[DFT-PBEsol] diffusion of the pair of substitutional Ti and a vacancy on Si sites along the (211) twin boundary in C11b MoSi2 (remark: not checked against measurements): segregation energy from the same defect in bulk MoSi2 (negative if bound) = -2.10 eV